Simulation summary

dissociation of adsorbed BHCl2 into adsorbed BCl2 and H on Mo(111) / optB88-vdW//rev-vdW-DF2 (remark: the same calculation in rev-vdW-DF2 missed its lab check; further bonds break past the saddle) / activation barrier from the adsorbed reactant 0.76 eV / energy of the transition state relative to the gas-phase reactant -1.74 eV
the reaction cyclo[CH(SiCl2)CHCHCHCH]* → (Cp)* + SiCl2* on Co/Si-terminated CoSi2(110) / RPBE//rev-vdW-DF2 (remark: the saddle has no imaginary mode on a rigid slab) / activation barrier from the adsorbed reactant 0.91 eV
Ti(NH3)I(a) → TiI(a) + NH3(a), TiN(100), N/Ti termination / RPBE//rev-vdW-DF2 / activation barrier from the adsorbed reactant 0.59 eV
the reaction CH2* → CH* + H* on Pt(111) / RPBE//rev-vdW-DF2 / activation barrier from the adsorbed reactant 0.27 eV
dissociation of adsorbed CH2CO into adsorbed CH2C and O on Ru(10-11) / optB88-vdW//rev-vdW-DF2 (remark: the same calculation in rev-vdW-DF2 missed its lab check) / activation barrier from the adsorbed reactant 0.81 eV / energy of the transition state relative to the gas-phase reactant -1.69 eV
the reaction NO* → N* + O* on Al-terminated Al3Ta(110) / optB88-vdW//rev-vdW-DF2 (remark: the same calculation in rev-vdW-DF2 missed its lab check) / activation barrier from the adsorbed reactant 0.24 eV
loss of one Cl atom from adsorbed SiClI3 to the surface, forming SiI3* and Cl*, on Si-terminated NiSi2(111) / r2SCAN+rVV10//rev-vdW-DF2 (remark: the same calculation in rev-vdW-DF2 missed its lab check; a lower path, on which other bonds change too, may exist) / activation barrier from the adsorbed reactant 0.98 eV / energy of the transition state relative to the gas-phase reactant 0.28 eV
the reaction cyclo[CH2CH2CH2CH2CH]* → cyclo[CH2CH2CH2CHCH]* + H* on Si-terminated HfSi(210) (axes b < c < a) / optB88-vdW//rev-vdW-DF2 (remark: the same calculation in rev-vdW-DF2 missed its lab check) / activation barrier from the adsorbed reactant 0.34 eV
CH3CHNCH3* → CH3CNCH3* + H* on the Sc/Si-terminated ScSi(010) surface (lattice constants c < a < b) / RPBE//rev-vdW-DF2 (remark: the program warned about an electronic state) / activation barrier from the adsorbed reactant 0.72 eV / energy of the transition state relative to the gas-phase reactant 0.04 eV
the reaction HCOOH* → COOH* + H* on Ir(111) precovered with 11.6 F per nm², 1.03 nm² cell / RPBE//rev-vdW-DF2 / activation barrier from the adsorbed reactant 0.96 eV / reverse activation barrier from the separately adsorbed products 0.98 eV / energy of the transition state less that on the clean surface, both relative to the gas -0.60 eV
elementary step CH3CH* → CH3C* + H* at the Al/Co-terminated (110) surface of CoAl / RPBE//rev-vdW-DF2 / activation barrier from the adsorbed reactant 0.01 eV
the reaction cyclo[CH(SiH2)CHCHCHCH]* → cyclo[CH(SiH)CHCHCHCH]* + H* on Si-terminated TiSi(210) (axes b < c < a) / r2SCAN+rVV10//rev-vdW-DF2 (remark: the same calculation in rev-vdW-DF2 missed its lab check) / activation barrier from the adsorbed reactant 0.37 eV
reaction Al(CH3CH(CH2)CH3)* → Al* + CH3CH(CH2)CH3* on Al-terminated θ-CuAl2(001) / optB88-vdW//rev-vdW-DF2 (remark: the same calculation in rev-vdW-DF2 missed its lab check; the saddle has no imaginary mode on a rigid slab) / activation barrier from the adsorbed reactant 0.37 eV
loss of one H atom from adsorbed CH3O to the surface, forming HCHO* and H*, on Si-terminated Mo3Si(110) / RPBE//rev-vdW-DF2 / activation barrier from the adsorbed reactant 1.35 eV
CH3C(CH2)N(a) → CH3CN(a) + CH2(a), NiSi(111), Ni/Si termination / optB88-vdW//rev-vdW-DF2 (remark: the same calculation in rev-vdW-DF2 missed its lab check; the surface itself rearranges) / activation barrier from the adsorbed reactant 1.60 eV
the reaction RuF4* → RuF3* + F* on Al-terminated RuAl(100) precovered with 5.6 CH3 per nm², 1.07 nm² cell / optB88-vdW//rev-vdW-DF2 (remark: the same calculation in rev-vdW-DF2 missed its lab check on clean surfaces' barriers; the layer rearranges into a higher form than its reference, and a lower one may exist) / activation barrier from the adsorbed reactant 0.67 eV / reverse activation barrier from the separately adsorbed products 1.90 eV / energy of the transition state less that on the clean surface, both relative to the gas 1.46 eV